Computed values

triclinic Ni$_7$Co$_4$Fe(1$\bar{2}$1) slab (No. 2) by r2SCAN → surface energy σ 2.24 J/m^2
tetragonal Zr$_2$Si(111) slab (No. 140) by r2SCAN → surface energy σ 2.20 J/m^2
Ag3TaTe4 (P-43m), (110) surface by r2SCAN → surface energy σ 0.37 J/m^2
tetragonal BaLi$_2$Te$_2$(116) slab (No. 139) by r2SCAN → surface energy σ 0.40 J/m^2
tetragonal Pt$_4$Zr$_3$Sb$_4$(001) slab (No. 121) by r2SCAN (remark: may be polar) → surface energy σ 1.50 J/m^2
wurtz-stannite CdCu$_2$SiSe$_4$(110) slab by r2SCAN+rVV10 → surface energy σ 0.38 J/m^2
cubic VMn$_2$Ge(100) slab (No. 225) by r2SCAN+rVV10 → surface energy σ 1.76 J/m^2
triclinic Sn$_{15}$SiH$_{64}$(011) slab (No. 1) by r2SCAN+rVV10 → surface energy σ 0.10 J/m^2
α-TiY$_2$O$_5$(210) slab by r2SCAN → surface energy σ 0.91 J/m^2
tetragonal Bi$_3$Sr$_7$O$_2$(001) slab (No. 139) by r2SCAN → surface energy σ 0.34 J/m^2
Sc3P2S (Immm), (010) surface by r2SCAN → surface energy σ 0.78 J/m^2
orthorhombic ZnNi$_2$P(210) slab (No. 62), non-spin-polarized by r2SCAN → surface energy σ 1.42 J/m^2
PrCo2Ge2 (I4/mmm), (105) surface, no spin by r2SCAN → surface energy σ 1.45 J/m^2
tetragonal AlGaCdTe$_4$(101) slab (No. 82) by r2SCAN+rVV10 → surface energy σ 0.47 J/m^2
monoclinic Cu$_3$Pd$_4$(421) slab (No. 12) by r2SCAN → surface energy σ 1.65 J/m^2
monoclinic PtFeSb$_4$(21$\bar{1}$) slab (No. 14) by r2SCAN → surface energy σ 0.90 J/m^2
triclinic Cd$_7$Mg$_8$SrTe$_4$Se$_{12}$(210) slab (No. 1) by r2SCAN → surface energy σ 0.40 J/m^2
ZnGaAlO4 (Cmcm), (110) surface by r2SCAN → surface energy σ 1.23 J/m^2
orthorhombic Sn$_6$CoY$_2$(041) slab (No. 65), non-spin-polarized by r2SCAN → surface energy σ 0.89 J/m^2
monoclinic Ga$_3$CuZr$_2$(310) slab (No. 8) by r2SCAN+rVV10 → surface energy σ 1.92 J/m^2
Nb2As4O15 (P21), (10-2) surface by r2SCAN → surface energy σ 0.66 J/m^2
monoclinic Nb$_3$BiO$_9$(10$\bar{1}$) slab (No. 11) by r2SCAN → surface energy σ 0.69 J/m^2
rhombohedral Sc$_2$AsS(10$\bar{1}$4) slab (No. 166) by r2SCAN → surface energy σ 0.66 J/m^2
monoclinic NbTi$_2$C(001) slab (No. 12) by r2SCAN → surface energy σ 2.22 J/m^2
cubic GaMo$_6$Ge(211) slab (No. 200) by r2SCAN → surface energy σ 2.73 J/m^2
TbRu4P12 (Im-3), (310) surface by r2SCAN → surface energy σ 1.50 J/m^2
spinel Fe$_2$CdO$_4$(311) slab by r2SCAN+U (remark: may be polar) → surface energy σ 1.28 J/m^2
cubic Tc$_2$NbTi(311) slab (No. 225) by r2SCAN+rVV10 → surface energy σ 3.52 J/m^2
tetragonal Co$_{14}$FeGe(201) slab (No. 123) by r2SCAN → surface energy σ 2.33 J/m^2
cubic Be$_{32}$AsSe$_{31}$(110) slab (No. 215) by r2SCAN → surface energy σ 0.56 J/m^2
Na2Ba2Mg15 (R-3m), (11-20) surface by r2SCAN+rVV10 → surface energy σ 0.72 J/m^2
rhombohedral SnIn$_4$Se$_8$(01$\bar{1}$2) slab (No. 160) by r2SCAN+rVV10 → surface energy σ 0.30 J/m^2